{"compound": "amorphous SiO2 with a methylated surface, used as a model of SiOCH, having 2.8 Si-CH3 and 1.4 OH per square nanometer", "system": "reaction Ru(tmm)(CO)3 → Ru(tmm)(CO)2* + CO (Ru(tmm)(CO)3 = tricarbonyl(trimethylenemethane)ruthenium) at a full inhibitor layer of tris(dimethylamino)(methyl)silane (bound by SiMe(NMe2)3 + H* → SiC5H15N2* + C2H7N; 0.7 per nm²), surface cell area 1.45 nm²", "method": "HSE06-D3(BJ)//r²SCAN+rVV10", "remark": "not checked against measurements; one patch of a glass that a learned potential made; the slab may have a lower form", "apparent activation energy relative to the separated reactants [eV]": 1.31, "activation barrier from the adsorbed state [eV]": 1.95, "transition-state energy difference between the inhibited and uninhibited surfaces (inhibited − uninhibited, each at its best site) [eV]": 0.16, "ΔE, separated reactants → adsorbed products [eV]": 1.06, "reaction energy including product desorption, relative to the separated reactants [eV]": 1.34}
{"compound": "Cl-precovered Rh(111) (6.0 Cl per nm²) with adsorbed CH2CH2OH", "system": "supercell area of 1.01 nm²", "method": "RPBE//rev-vdW-DF2", "remark": "the same calculation in rev-vdW-DF2 missed its lab check on clean surfaces", "ΔE_f (vs. CH4(g), H2O(g), H2(g)) [eV]": 2.94, "change in adsorption energy relative to the clean surface (positive = weaker binding) [eV]": 0.31}
{"compound": "Sc-substituted wurtzite GaN (25% cation-site substitution)", "system": "(0001) thin film under +1% biaxial strain, one quasirandom Ga36Sc12N48 supercell", "method": "r²SCAN+rVV10", "effective coordination number around Ga": 4.0, "average length of bonds to Ga [Å]": 1.963, "effective coordination number around Sc": 4.0, "average length of bonds to Sc [Å]": 2.085, "effective coordination number around N": 3.9, "average length of bonds to N [Å]": 1.986}
{"compound": "gas-phase dissociative ionization e⁻ + HiPr-fmd → (CH3)2CHNHCHNC(CH3)2 + H⁺ + 2 e⁻", "system": "parent molecule: N,N'-diisopropylformamidine", "method": "PBE0-D3(BJ)//ωB97X-D3(BJ)", "minimum energy thermochemically required for the reaction at 0 K [eV]": 17.01}
{"compound": "[Co(C3H4N2)(OH)(H2O)4]+ in water", "system": "octahedral, quartet, ligand bound by 1 ring N, protonated at ring N; ligand, in any protonation state: pyrazole", "method": "ωB97M-V/SMD//B3LYP-D4 with no outer waters", "WBI between Co and the donor N atom in the ligand ring": 0.20, "Co–hydroxido Wiberg BO": 0.32, "lowest Wiberg index between cobalt and an aqua ligand": 0.13, "max Wiberg BO for Co–aqua bonds": 0.14}
{"compound": "SiOCN glass (H atomic fraction 11%, model stoichiometry Si40O40N18C10H14)", "system": "reaction Si-O + NH3 → Si-NH2 + H-O of one molecule with one Si-O bond, at one 1.68 Å bond picked for a low transition state, with the attacked Si bonded to 2 O, 1 N and 1 C, and the leaving O to 2 Si at an angle of 153° to the bond", "method": "r²SCAN on r²SCAN+rVV10 geometries", "remark": "barely checked against measurements; the glass is a bond-switching model; other bonds change too; probably about 0.2 eV too low, to judge by coupled cluster on molecules; the highest of 2 saddles; includes the molecule's move from another atom, where it may react more easily", "activation energy relative to the molecule's lowest-energy state next to the bond [eV]": 0.87}
{"compound": "amorphous InGaZnO4 with a low mass density of 5.53 g cm⁻³", "system": "O atom (bonded to 2 Ga and 1 Zn; 3.40 Å from the defect) at an O vacancy holding one H (charge +1; as H on metal; the missing O was bonded to 3 In and 1 Zn; nearest metals In at 1.8 Å, In at 2.5 Å, In at 2.8 Å, In at 2.9 Å and Zn at 3.0 Å)", "method": "HSE06 on r²SCAN geometries", "remark": "such values missed their lab check; a learned potential made the glass", "¹⁷O C_Q [MHz]": 4.95}
{"compound": "In-Ga-Zn oxide (amorphous, 2:2:1 metal atomic ratio)", "system": "Ga atom (bonded to 5 O at 1.82 to 2.02 Å), sample 5, generated by quenching, no defect introduced", "method": "HSE06 on r²SCAN geometries", "remark": "such values missed their lab check; a learned potential made the glass", "⁷¹Ga quadrupole coupling constant (C_Q) [MHz]": -9.5}